First-principles data

According to DFT-PBEsol, InGa3S2Te4 in P1 has a bulk modulus of 25 GPa.

According to DFT-PBEsol, AgMn$_{2}$GaSe$_{4}$ in No. 121 (keeping the AgCd$_{2}$GaSe$_{4}$ lattice) has a net moment of 1.25 μB/atom.

According to DFT (r2SCAN), indium antimonate in No. 141 has a volume of 13.5 Å³/atom.

According to DFT (r2SCAN), D019 AlZr$_{3}$ has a density of 5.921 g/cm³, a mean distance to the nearest neighbour of 3.015 Å, a lattice constant a of 6.203 Å, a lattice constant c of 5.062 Å and a mean distance from the Al site to its 12 nearest neighbours of 3.084 Å. Experimentally, AlZr3 (Pm-3m) has a density of 5.971 g/cm³ (X-ray density).

At the DFT-PBEsol level, GeSi$_{4}$C in No. 8 shows a density of states within about 0.2 eV of the Fermi level of 0.082 states/eV per atom, a shear modulus (Hill average) of 72.60 GPa, a Young's modulus (Hill average) of 179.0 GPa, a Poisson's ratio (Hill average) of 0.233, a Vickers hardness (empirical estimate) of 10.96 GPa and a longitudinal speed of sound in a polycrystal of 7.974 km/s.

According to HSE06+D3(BJ), ScSI in No. 166 (keeping the YSI lattice) has a computed smallest direct gap of 3.158 eV.

At the HSEsol level, BNbO$_{4}$ in No. 216 ((001)-plane biaxial strain: +1%) shows a computed smallest direct gap of 6.165 eV.

At the EAM (force field) level, TiCu3 in Pm-3m (on the lattice of TiPd3) (remark: without LO-TO splitting) shows a top optical phonon of 200 cm-1.

According to DFT-PBEsol, TaPdNi$_{2}$Ge$_{2}$ in No. 99 has a bulk modulus of 193 GPa.

At the DFT (r2SCAN) level, Ta2O5 in Pmmn (-0.8% biaxial strain in the (100) plane) (remark: doubtful: the cell's symmetry or starting geometry may have kept it from a lower structure) shows a computed band gap of 2.66 eV. Measurements on unstrained Ta2O5 (phase not stated) find a band gap of 4.2 eV (300 K).

According to DFT (LDA), Co$_{2}$Al$_{2}$Si in No. 164 (ε_[0001] = -1%, uniaxial) has a density of states within about 0.2 eV of the Fermi level of 0.589 states/eV per atom, an energy relative to the unstrained cell of 1.176 meV/atom and a uniaxial stress, positive in tension of -2.961 GPa.

According to r2SCAN+SOC, RaSnCl$_{5}$F in No. 8 (remark: doubtful) has a hole mass (harmonic mean over directions) of 1.885 m_e.

According to BLYP, AgInGa4S4Se4 in P-42m has an energy of mixing from AgIn5S4Se4 and AgGa5S4Se4 in the P-42m structure of 8.250 meV/atom.

At the r2SCAN+rVV10 level, TaNiCu$_{4}$ in No. 216 shows an energy of formation of 0.04 eV/atom.

At the DFT-PBEsol level, bismuth niobate in No. 88 shows a mean electron mass of 0.97 m_e.

At the DFT (r2SCAN) level, NbAlW$_{10}$ in No. 2 shows a lowest optical phonon at the zone centre (negative if imaginary) of 131.2 cm⁻¹.

At the DFT-PBEsol level, Cs$_{2}$Mg$_{2}$PBi in No. 99 shows an energy of formation of -0.55 eV/atom.

At the SevenNet-l3i5 (machine-learned potential) level, hexagonal Mn3Sn in P63/mmc (remark: without LO-TO splitting) shows a top optical phonon of 245 cm-1.

At the DFT (r2SCAN) level, Y$_{2}$C$_{3}$N$_{6}$ in No. 12 shows a mean electron mass of 0.80 m_e.

At the B3PW91 level, Zn$_{2}$GeTe$_{4}$ in No. 121 (ε_[100] = +0.75%, uniaxial) shows a computed band gap of 1.74 eV.

At the hybrid DFT (HSE06) level, TiV2C2 in R-3m shows a bulk modulus of 260 GPa.

According to LDA (VWN), Nb$_{2}$Si in No. 140 (keeping the Mo$_{2}$Si lattice) has a density of states within about 0.2 eV of the Fermi level of 0.671 states/eV per atom.

At the DFT (r2SCAN) level, SrCa2Cd in P4mm shows a density of states within about 0.2 eV of the Fermi level of 0.944 states/eV per atom, a Drude plasma energy (mean over directions) of 3.971 eV, a Drude plasma energy (in the basal plane) of 3.917 eV, a Drude plasma energy (along c) of 4.077 eV, a resistivity times mean free path, ρλ (mean over directions) of 18.05 10⁻¹⁶ Ω m² and a resistivity times mean free path, ρλ (in the basal plane) of 18.69 10⁻¹⁶ Ω m².

According to EAM (force field), MoPd$_{2}$ in No. 63 has a volume of 15.9 Å³/atom.